First-principles data

Formula & Case & Theory & Remark & Thermochemical threshold at 0 K [eV] \\
\hline
dissociative (e,2e) reaction of gas-phase SnClI leading to neutral SnCl and the I⁺ ion & - & CCSD(T)//ωB97X-D3(BJ) & not checked against measurements & 12.90 \\
dissociative ionization of gas-phase PCl$_{3}$ by electron impact to give PCl$_{2}$⁺ + Cl + 2e⁻ & - & CCSD(T)//ωB97X-D3(BJ) & not checked against measurements & 11.81 \\
gas-phase ion-pair formation e⁻ + SiF3(OMe) → SiF2(OMe)⁺ + F⁻ + e⁻ & - & r2SCAN-D4//ωB97X-D3(BJ) & not checked against measurements & 11.57 \\
process SBr(g) + e⁻ → S(g) + Br⁺(g) + 2e⁻ & - & PBE0-D3(BJ)//ωB97X-D3(BJ) & not checked against measurements & 14.39 \\
gas-phase dissociative ionization e⁻ + RuCp(CO)2 → Ru(CO)2⁺ + Cp + 2 e⁻ & - & ωB97M-V//ωB97X-D3(BJ) & not checked against measurements & 11.37 \\
SiH$_{2}$⁻ formation by dissociative electron capture in gaseous SiH$_{2}$(vinyl) with loss of a C$_{2}$H$_{3}$ radical & - & PBE0-D3(BJ)//ωB97X-D3(BJ) & not checked against measurements & 2.11 \\
the gas-phase ion-pair formation e⁻ + ScH2(OH) → ScH2⁺ + OH⁻ + e⁻ & - & B2GP-PLYP-D3(BJ)//ωB97X-D3(BJ) & not checked against measurements; a ground state's spin is unsure & 10.68 \\
dissociative (e,2e) reaction of gas-phase TaF$_{3}$Cl leading to neutral TaF$_{3}$ and the Cl⁺ ion & - & B2GP-PLYP-D3(BJ)//ωB97X-D3(BJ) & not checked against measurements & 17.02 \\
gas-phase dissociative electron attachment e⁻ + GaMe2(NMe3) → GaMe2⁻ + NMe3 & - & ωB97M-V//ωB97X-D3(BJ) & not checked against measurements & -0.25 \\
gas-phase dissociative ionization e⁻ + CoCp2 → CoCp + Cp⁺ + 2 e⁻ & - & r2SCAN-D4//ωB97X-D3(BJ) & not checked against measurements; a ground state's spin is unsure & 12.18 \\
dissociative (e,2e) reaction of gas-phase GaOI leading to neutral GaI and the O⁺ ion & - & PBE0-D3(BJ)//ωB97X-D3(BJ) & not checked against measurements & 16.91 \\
the gas-phase dissociative ionization e⁻ + Ta(SiCl3)Cl4 → TaCl4 + SiCl3⁺ + 2 e⁻ & - & PBE0-D3(BJ)//ωB97X-D3(BJ) & not checked against measurements & 9.89 \\
gas-phase dissociative ionization e⁻ + n-C3F7OCH3 → CF3CF2CF2OCH2 + H⁺ + 2 e⁻ & parent molecule: heptafluoropropyl methyl ether & r2SCAN-D4//ωB97X-D3(BJ) & - & 17.67 \\
dissociative attachment process e + SnH$_{3}$Cl → H⁻ + SnH$_{2}$Cl in the gas phase & - & r2SCAN-D4//ωB97X-D3(BJ) & not checked against measurements & 2.34 \\
dissociative ionization of gas-phase GeHCl by electron impact to give GeH⁺ + Cl + 2e⁻ & - & CCSD(T)//ωB97X-D3(BJ) & not checked against measurements & 11.75 \\
the gas-phase dissociative ionization e⁻ + ZnEt(nBu) → ZnEt⁺ + nBu + 2 e⁻ & - & B2GP-PLYP-D3(BJ)//ωB97X-D3(BJ) & not checked against measurements & 9.75 \\
gas-phase dissociative electron attachment e⁻ + HfCp2F2 → HfCp2F + F⁻ & - & ωB97M-V//ωB97X-D3(BJ) & not checked against measurements & 2.94 \\
gas-phase ion-pair formation e⁻ + GaCl3(SMe2) → GaCl2(SMe2)⁺ + Cl⁻ + e⁻ & - & PBE0-D3(BJ)//ωB97X-D3(BJ) & not checked against measurements & 7.29 \\
electron-induced dipolar dissociation of gaseous SO$_{2}$Cl into O⁻ and SOCl⁺ & - & B2GP-PLYP-D3(BJ)//ωB97X-D3(BJ) & not checked against measurements & 11.68 \\
gas-phase dissociative ionization e⁻ + BMeI → BI⁺ + CH3 + 2 e⁻ & - & ωB97M-V//ωB97X-D3(BJ) & not checked against measurements & 12.25 \\
gas-phase dissociative ionization e⁻ + CH3CHFCH3 → iPr⁺ + F + 2 e⁻ & parent molecule: 2-fluoropropane & ωB97M-V//ωB97X-D3(BJ) & - & 12.15 \\
reaction SnCl$_{3}$(g) + e⁻ → SnCl$_{2}$⁻(g) + Cl(g) & - & PBE0-D3(BJ)//ωB97X-D3(BJ) & not checked against measurements & 0.30 \\
gas-phase ion-pair formation e⁻ + SnMe2F2 → SnMe2F⁺ + F⁻ + e⁻ & - & r2SCAN-D4//ωB97X-D3(BJ) & not checked against measurements & 8.99 \\
gas-phase dissociative electron attachment e⁻ + RhCp(NMe3) → Rh(NMe3)⁻ + Cp & - & ωB97M-V//ωB97X-D3(BJ) & not checked against measurements & 3.37 \\
gas-phase ion-pair formation e⁻ + AlMe(nBu) → Al(nBu)⁺ + CH3⁻ + e⁻ & - & B2GP-PLYP-D3(BJ)//ωB97X-D3(BJ) & not checked against measurements & 9.06 \\
the gas-phase dissociative ionization e⁻ + Ti(SH)2 → Ti(SH)⁺ + SH + 2 e⁻ & - & ωB97M-V//ωB97X-D3(BJ) & not checked against measurements & 10.34 \\
the gas-phase dissociative ionization e⁻ + SbH2(vinyl) → SbH2⁺ + C2H3 + 2 e⁻ & - & r2SCAN-D4//ωB97X-D3(BJ) & not checked against measurements & 11.38 \\
gas-phase dissociative ionization e⁻ + Pt(CO)2(NCMe) → Pt(CO)(NCMe) + CO⁺ + 2 e⁻ & NCMe: acetonitrile & PBE0-D3(BJ)//ωB97X-D3(BJ) & not checked against measurements & 14.76 \\
the gas-phase ion-pair formation e⁻ + AlPhCl → AlPh⁺ + Cl⁻ + e⁻ & - & CCSD(T)//ωB97X-D3(BJ) & not checked against measurements & 7.72 \\
the gas-phase dissociative ionization e⁻ + MoCl3(OEt) → MoCl3 + OEt⁺ (rearranged) + 2 e⁻ & - & ωB97M-V//ωB97X-D3(BJ) & not checked against measurements & 9.47 \\
gas-phase dissociative ionization e⁻ + BMe(OEt) → B(OEt)⁺ + CH3 + 2 e⁻ & - & r2SCAN-D4//ωB97X-D3(BJ) & not checked against measurements & 11.00 \\
reaction CH$_{2}$BrI(g) + e⁻ → CHBrI⁻(g) + H(g) & - & B2GP-PLYP-D3(BJ)//ωB97X-D3(BJ) & not checked against measurements & 2.30 \\